{"formula": "the reaction Si3H8* → SiH3SiH2* + SiH3* on Si-terminated tetragonal MoSi2(112) precovered with 1.8 C6H6 per nm²", "case": "1.65 nm² cell", "xc": "harmonic transition-state theory on optB88-vdW//rev-vdW-DF2", "remark": "the same calculation in rev-vdW-DF2 missed its lab check on clean surfaces' barriers; an adsorbed state may be short-lived; only an estimate, as no saddle converged", "log10 of the backward rate constant in s⁻¹ (300 °C, per site at unit coverages)": -2.6}
{"formula": "detachment of C6H6 from surface-bound W(C6H6), with both C6H6 and W staying adsorbed, on W(110)", "xc": "harmonic transition-state theory on optB88-vdW//rev-vdW-DF2", "remark": "the same calculation in rev-vdW-DF2 missed its lab check on barriers", "log10 of the backward rate constant in s⁻¹ (300 °C, per site at unit coverages)": 8.7}
{"formula": "reaction TaCp2N* → TaCpN* + (Cp)* on N-terminated ε-TaN(10-11)", "xc": "harmonic transition-state theory on optB88-vdW//rev-vdW-DF2", "remark": "the same calculation in rev-vdW-DF2 missed its lab check on barriers", "log10 of the backward rate constant in s⁻¹ (300 °C, per site at unit coverages)": 4.8}
{"formula": "Si2H6(ads) → SiH3SiH2(ads) + H(ads) on acetylacetonate-covered Ru(0001) (2.5 ligands/nm²)", "case": "1.59 nm² cell, acac: acetylacetonate", "xc": "harmonic transition-state theory on optB88-vdW//rev-vdW-DF2", "remark": "the same calculation in rev-vdW-DF2 missed its lab check on clean surfaces' barriers; an adsorbate has partly split", "log10 of the backward rate constant in s⁻¹ (300 °C, per site at unit coverages)": 12.0}
{"formula": "the reaction SiH3Cl* → SiH2Cl* + H* on Si-terminated C54-TiSi2(111) precovered with 5.9 I per nm²", "case": "1.36 nm² cell", "xc": "harmonic transition-state theory on rev-vdW-DF2", "remark": "this method missed its lab check on clean surfaces' barriers; the surface itself rearranges; the layer has a lower arrangement that the search missed; the saddle has no imaginary mode on a rigid slab; the layer rearranges into a higher form than its reference, and a lower one may exist", "log10 of the backward rate constant in s⁻¹ (300 °C, per site at unit coverages)": 7.5}
{"formula": "the reaction SiH3SiH2SiH2* → SiH2SiH2* + SiH3* on Si-terminated HfSi(210) (axes b < c < a)", "xc": "harmonic transition-state theory on RPBE//rev-vdW-DF2", "remark": "no saddle was found on the path", "log10 of the backward rate constant in s⁻¹ (300 °C, per site at unit coverages)": 6.9}
{"formula": "Rh(hfac)* to Rh(CF3C(O)CC(CF3)O)* + H* on rhodium(100)", "case": "hfac: hexafluoroacetylacetonate", "xc": "harmonic transition-state theory on RPBE//rev-vdW-DF2", "remark": "a bond is so stretched that an adsorbate may be little more than its pieces; a ligand is bound by another atom than usual; the barrier may be far too high, as the path may not begin at the reactant's lowest pose", "log10 of the backward rate constant in s⁻¹ (300 °C, per site at unit coverages)": 6.6}
{"formula": "reaction Si3H8* → SiH3SiH2SiH2* + H* on Ru/Si-terminated CsCl-type RuSi(110) with 3.1 PF3 per nm² preadsorbed", "case": "surface cell area 0.97 nm²", "xc": "harmonic transition-state theory on optB88-vdW//rev-vdW-DF2", "remark": "the same calculation in rev-vdW-DF2 missed its lab check on clean surfaces' barriers; an adsorbate has partly split", "log10 of the backward rate constant in s⁻¹ (300 °C, per site at unit coverages)": 9.5}
{"formula": "decomposition of CH3CH(CH2)NC(CH3)NCH(CH3)CH3* into CH3CH(CH2)NC(CH2)NCH(CH3)CH3* and H* over Ni/Si-terminated NiSi(010) (lattice constants ordered b < a < c)", "xc": "harmonic transition-state theory on optB88-vdW//rev-vdW-DF2", "remark": "the same calculation in rev-vdW-DF2 missed its lab check on barriers; the surface itself rearranges", "log10 of the backward rate constant in s⁻¹ (300 °C, per site at unit coverages)": 4.8}
{"formula": "reaction Zr(MeCp)2* → Zr(cyclo[C(CH3)CHCCHCH])(MeCp)* + H* on Al-terminated D023-ZrAl3(110)", "xc": "harmonic transition-state theory on RPBE//rev-vdW-DF2", "remark": "an adsorbate's ring lies on the surface, and has nearly left its metal; the barrier may be too low, as DFT didn't follow the whole path", "log10 of the backward rate constant in s⁻¹ (300 °C, per site at unit coverages)": 2.7}
{"formula": "HI* → H* + I* on F-precovered Ir(111) (13.6 F/nm²)", "case": "surface cell area 1.03 nm²", "xc": "harmonic transition-state theory on RPBE//rev-vdW-DF2", "log10 of the backward rate constant in s⁻¹ (300 °C, per site at unit coverages)": 7.3}
{"formula": "reaction Al(EtCp)I2* → Al(EtCp)I* + I* on Al/Co-terminated CoAl(110)", "xc": "harmonic transition-state theory on RPBE//rev-vdW-DF2", "remark": "an adsorbate's ring lies on the surface, and has nearly left its metal; the barrier may be far too high, as the path may not begin at the reactant's lowest pose", "log10 of the backward rate constant in s⁻¹ (300 °C, per site at unit coverages)": 1.9}
{"formula": "elementary step SiH4* → SiH3* + H* on the Co/Si-terminated CoSi(100) surface precovered by 1.3 iPr-amd nm⁻²", "case": "1.56 nm² cell, iPr-amd: N,N'-diisopropylacetamidinate", "xc": "harmonic transition-state theory on optB88-vdW//rev-vdW-DF2", "remark": "the same calculation in rev-vdW-DF2 missed its lab check on clean surfaces' barriers; the saddle has no imaginary mode on a rigid slab; the saddle is mainly another motion than the bond's breaking", "log10 of the backward rate constant in s⁻¹ (300 °C, per site at unit coverages)": 9.2, "log10 of the reaction probability per collision from the gas (300 °C, if the layer doesn't block it)": 0.0}
{"formula": "reaction Al(iPr-amd)I2* → Al(iPr-amd)I* + I* on Al/Cu-terminated θ-CuAl2(101)", "case": "iPr-amd: N,N'-diisopropylacetamidinate", "xc": "harmonic transition-state theory on RPBE//rev-vdW-DF2", "log10 of the backward rate constant in s⁻¹ (300 °C, per site at unit coverages)": 7.2, "log10 of the reaction probability per collision from the gas (300 °C)": -13.7}
{"formula": "the reaction N2O* → N2* + O* on Mo(110) precovered with 10.7 CO per nm²", "case": "1.12 nm² cell", "xc": "harmonic transition-state theory on r2SCAN+rVV10//rev-vdW-DF2", "remark": "the same calculation in rev-vdW-DF2 missed its lab check on clean surfaces' barriers; the layer rearranges into a higher form than its reference, and a lower one may exist", "log10 of the backward rate constant in s⁻¹ (300 °C, per site at unit coverages)": -13.6}
{"formula": "reaction CO* → C* + O* on Al-terminated RuAl(100) precovered with 11.2 CO per nm²", "case": "surface cell area 1.07 nm²", "xc": "harmonic transition-state theory on r2SCAN+rVV10//rev-vdW-DF2", "remark": "the same calculation in rev-vdW-DF2 missed its lab check on clean surfaces' barriers; an adsorbed state may be short-lived; the layer rearranges into a higher form than its reference, and a lower one may exist; the surface itself rearranges", "log10 of the backward rate constant in s⁻¹ (300 °C, per site at unit coverages)": -1.2}